Calculated properties

LAK on r2SCAN geometries gives an O atom (bonded to 1 In, 1 Ga and 1 Zn; 3.59 Å from the defect) at an O vacancy (charge 0; the missing O was bonded to 2 Ga and 1 Zn; nearest metals Ga at 2.1 Å, Ga at 2.4 Å, Zn at 2.6 Å, In at 3.6 Å and In at 3.6 Å) in a-InGaZnO4 (low density, 4.75 g/cc) (remark: such values missed their lab check; a learned potential made the glass) a C_Q (e²qQ/h) of ¹⁷O of 4.34 MHz.

LAK on r2SCAN geometries gives an O atom (bonded to 3 In; 2.96 Å from the defect) at an O vacancy holding two H (charge +2; as one H on metal and a hydroxyl; the missing O was bonded to 3 In and 1 Ga; nearest metals Ga at 1.8 Å, In at 2.3 Å, In at 2.5 Å, In at 2.5 Å and Ga at 3.6 Å) in amorphous In-Ga-Zn oxide (In:Ga:Zn = 2:1:2) (remark: such values missed their lab check; a learned potential made the glass) a C_Q (e²qQ/h) of ¹⁷O of 5.02 MHz.

r2SCAN with semicore states predicts that an O atom (bonded to 2 In and 1 Ga at 1.84 to 2.24 Å) in amorphous In-Ga-Zn oxide (In:Ga:Zn = 1:4:1) (defect-free, quenched sample 1) (remark: such values missed their lab check; a learned potential made the glass) has a C_Q (e²qQ/h) of ¹⁷O of 5.40 MHz.

r²SCAN gives an O atom (bonded to 2 Ga and 1 Zn; 3.38 Å from the defect) at interstitial H (charge +1; as a hydroxyl; nearest metals Ga at 2.4 Å, Ga at 2.5 Å, Ga at 2.5 Å, Zn at 2.6 Å and Zn at 2.7 Å) in amorphous Ga-Zn mixed oxide with a molar Ga-to-Zn ratio of 1:1 (remark: such values missed their lab check; a learned potential made the glass) a C_Q (e²qQ/h) of ¹⁷O of -5.05 MHz and an EFG asymmetry parameter η of 0.66.

r2SCAN with semicore states gives an O atom (bonded to 1 Ga and 3 Zn at 1.90 to 2.03 Å) in amorphous Ga-Zn oxide (Ga:Zn = 1:5) (defect-free, quenched sample 2) (remark: such values missed their lab check; a learned potential made the glass) a C_Q (e²qQ/h) of ¹⁷O of -2.89 MHz.

r2SCAN with semicore states predicts that an O atom (bonded to 4 In at 2.13 to 2.40 Å) in amorphous In-Ga-Zn-O (In:Ga:Zn = 2:1:1) (defect-free quenched configuration #7) (remark: such values missed their lab check; a learned potential made the glass) has a C_Q (e²qQ/h) of ¹⁷O of 1.15 MHz.

HSE06 on r2SCAN geometries gives an O atom (bonded to 4 In; 2.70 Å from the defect) at an O vacancy holding one H (charge -1; as H on metal; the missing O was bonded to 3 In; nearest metals In at 1.9 Å, In at 2.0 Å, In at 2.4 Å, In at 2.7 Å and Zn at 4.0 Å) in amorphous In-Zn mixed oxide with a molar In-to-Zn ratio of 5:1 (remark: such values missed their lab check; a learned potential made the glass; the structure isn't a minimum in HSE06; it may ionize in a larger cell; metals trap two of the electrons, and in HSE06 such forms are almost never as stable as charge +1) a C_Q (e²qQ/h) of ¹⁷O of -2.76 MHz.

r²SCAN predicts that an O atom (bonded to 2 In and 1 Ga; 3.68 Å from the defect) at interstitial H (charge +1; as a hydroxyl; nearest metals In at 2.5 Å, In at 2.7 Å, In at 2.7 Å, In at 2.9 Å and Ga at 2.9 Å) in amorphous In-Ga-Zn oxide (In:Ga:Zn = 3:2:1) (remark: such values missed their lab check; a learned potential made the glass) has a C_Q (e²qQ/h) of ¹⁷O of 5.75 MHz and an EFG asymmetry parameter η of 0.07.

HSE06 on r2SCAN geometries predicts that an O atom (bonded to 4 In; 2.85 Å from the defect) at an O vacancy holding one H (charge +1; as H on metal; the missing O was bonded to 3 In; nearest metals In at 2.0 Å, In at 2.1 Å, In at 2.2 Å, In at 3.2 Å and Ga at 3.6 Å) in amorphous In-Ga-Zn-O (In:Ga:Zn = 3:1:1) (remark: such values missed their lab check; a learned potential made the glass) has a C_Q (e²qQ/h) of ¹⁷O of 2.33 MHz.

HSE06 on r2SCAN geometries gives an O atom (bonded to 3 In and 1 Zn; 3.21 Å from the defect) at an O vacancy holding one H (charge +1; as H on metal; the missing O was bonded to 2 In and 1 Zn; nearest metals In at 2.1 Å, In at 2.1 Å, Zn at 2.2 Å, In at 3.2 Å and Zn at 3.2 Å) in amorphous In-Ga-Zn-O (In:Ga:Zn = 5:1:3) (remark: such values missed their lab check; a learned potential made the glass) a C_Q (e²qQ/h) of ¹⁷O of 3.44 MHz.

HSE06 on r2SCAN geometries gives an O atom (bonded to 3 Ga; 3.09 Å from the defect) at interstitial H (charge -1; as a hydroxyl; nearest metals Zn at 2.4 Å, Ga at 2.5 Å, Zn at 2.6 Å, Ga at 2.7 Å and Zn at 2.7 Å) in amorphous In-Ga-Zn-O (In:Ga:Zn = 1:2:1) (remark: such values missed their lab check; a learned potential made the glass; it may ionize in a larger cell; metals trap two of the electrons, and in HSE06 such forms are almost never as stable as charge +1) a C_Q (e²qQ/h) of ¹⁷O of 5.49 MHz.

HSE06 on r2SCAN geometries gives an O atom (bonded to 3 In and 1 Zn; 2.93 Å from the defect) at an O vacancy (charge 0; the missing O was bonded to 3 In; nearest metals In at 1.4 Å, In at 2.1 Å, In at 2.4 Å, In at 3.3 Å and In at 3.3 Å) in amorphous In-Zn mixed oxide with a molar In-to-Zn ratio of 2:1 (remark: such values missed their lab check; a learned potential made the glass) a C_Q (e²qQ/h) of ¹⁷O of -2.57 MHz.

LAK on r2SCAN geometries predicts that an O atom (bonded to 3 Ga; 2.35 Å from the defect) at interstitial H (charge -1; as H on metal; nearest metals Ga at 1.7 Å, Zn at 1.8 Å, Ga at 2.2 Å, Ga at 2.6 Å and In at 3.5 Å) in amorphous In-Ga-Zn oxide (In:Ga:Zn = 1:3:6) (remark: such values missed their lab check; a learned potential made the glass; usually not the lowest form at this charge) has a C_Q (e²qQ/h) of ¹⁷O of 4.35 MHz.

HSE06 on r2SCAN geometries predicts that an O atom (bonded to 2 Ga and 1 Zn; to 1 In, 1 Ga and 1 Zn without the defect; 3.33 Å from the defect) at an O vacancy (charge +2; the missing O was bonded to 2 In, 1 Ga and 1 Zn; nearest metals Zn at 1.8 Å, Ga at 2.5 Å, In at 2.6 Å, In at 2.7 Å and Zn at 3.5 Å) in amorphous In-Ga-Zn oxide (In:Ga:Zn = 4:2:3) (remark: such values missed their lab check; a learned potential made the glass; the structure isn't a minimum in HSE06) has a C_Q (e²qQ/h) of ¹⁷O of 4.75 MHz.

r²SCAN gives an O atom (bonded to 2 In and 1 Ga at 1.90 to 2.14 Å) in amorphous In-Ga-Zn-O (In:Ga:Zn = 2:2:1) (defect-free quenched configuration #8) (remark: such values missed their lab check; a learned potential made the glass) a C_Q (e²qQ/h) of ¹⁷O of 6.17 MHz and an EFG asymmetry parameter η of 0.36.

LAK on r2SCAN geometries gives an O atom (bonded to 3 In; to 4 In without the defect; 3.39 Å from the defect) at an O vacancy holding one H (charge -1; as H on metal; the missing O was bonded to 3 In and 1 Ga; nearest metals In at 2.1 Å, Ga at 2.2 Å, In at 2.5 Å, In at 2.7 Å and In at 3.7 Å) in amorphous In-Ga mixed oxide with a molar In-to-Ga ratio of 3:1 (remark: such values missed their lab check; a learned potential made the glass; it may ionize in a larger cell; metals trap two of the electrons, and in HSE06 such forms are almost never as stable as charge +1) a C_Q (e²qQ/h) of ¹⁷O of 4.32 MHz.